Crystal & Symmetry & Case & Method & Remark & Change in gallium 2p binding energy from its perfect-crystal value [eV] \\
\hline
indium gallium zinc oxide (InGaZnO$_{4}$) & P2/m, No. 10 & Ga-site Ir (Ir$_{\mathrm{Ga}}$), Ga and Zn ordered in rows, charge +2, atom: Ga with 5 O at 1.86 to 2.39 Å, 3.2 Å from the defect & PBEsol ΔSCF on r2SCAN geometries & such values missed their lab check, which had only other elements & 0.80 \\